Calculations on the reaction Ru(tmm)(CO)3 → Ru(tmm)(CO)3* (between the inhibitors; Ru(tmm)(CO)3 = tricarbonyl(trimethylenemethane)ruthenium) at a full inhibitor layer of trimethylamine (bound by NMe3 → C3H8N* + ½ H2; 3.2 per nm²), less one molecule per cell, on bare Ru(0001) (1.57 nm² cell, gas at 10 Pa) with transition-state theory on optB88-vdW//r²SCAN+rVV10 (remark: not checked against measurements; from a constrained structure, not a true saddle; other bonds change too; the top may be a constrained point on the way into the layer; with estimated vibrations) yield a log10(net TOF / s⁻¹) at 150 °C, without competing reactions of 4.2, a log10(net TOF / s⁻¹) at 250 °C, without competing reactions of 4.0 and a log10(net TOF / s⁻¹) at 350 °C, without competing reactions of 3.5. Calculations on the reaction O-H* + RuO4 → O-RuO3(OH)* at a full inhibitor layer of butanoic acid (bound by nPrCOOH + OH* → C4H7O2* + H2O; 3.4 per nm²) on a-SiO2 with an OH site density of 4.1 sites/nm² (1.45 nm² cell, gas at 10 Pa) with transition-state theory on rev-vdW-DF2//r²SCAN+rVV10 (remark: not checked against measurements; an unconfirmed saddle; one patch of a glass that a learned potential made; the product can fall back, so it assumes a further step that takes 1 s; the slab has a lower form; with estimated vibrations) yield a log10(net TOF / s⁻¹) at 150 °C, without competing reactions of -31.2, a log10(net TOF / s⁻¹) at 250 °C, without competing reactions of -27.6 and a log10(net TOF / s⁻¹) at 350 °C, without competing reactions of -25.1. With transition-state theory on rev-vdW-DF2//r²SCAN+rVV10, we obtain for the reaction MoF6 → MoF5* + F* at a full inhibitor layer of acetic acid (bound by AcOH + NH2* → C2H3O2* + NH3; 4.3 per nm²) on a-Si3N4 with 4.3 NH2/nm² and 4.3 NH/nm² (1.16 nm² cell, gas at 10 Pa) (remark: not checked against measurements; from a constrained structure, not a true saddle; its edge-sharing tetrahedra may be unusually reactive; one patch of a glass that a learned potential made; the product can fall back, so it assumes a further step that takes 1 s; the slab has a lower form; with estimated vibrations) a log10(net TOF / s⁻¹) at 250 °C, without competing reactions of -6.9, a log10(net TOF / s⁻¹) at 400 °C, without competing reactions of -8.4 and a log10(net TOF / s⁻¹) at 550 °C, without competing reactions of -9.3. Calculations on the reaction Mo(CO)6 → Mo(CO)6* (between the inhibitors) at a full inhibitor layer of ethanol (bound by EtOH → C2H5O* + ½ H2; 6.7 per nm²) on bare W(110) surface (1.48 nm² cell, gas at 10 Pa) with transition-state theory on rev-vdW-DF2//r²SCAN+rVV10 (remark: not checked against measurements; from a constrained structure, not a true saddle; the inhibitors move aside, over an unknown barrier; the top may be a constrained point on the way into the layer; with estimated vibrations) yield a log10(net TOF / s⁻¹) at 150 °C, without competing reactions of -32.8, a log10(net TOF / s⁻¹) at 250 °C, without competing reactions of -27.0 and a log10(net TOF / s⁻¹) at 350 °C, without competing reactions of -23.0.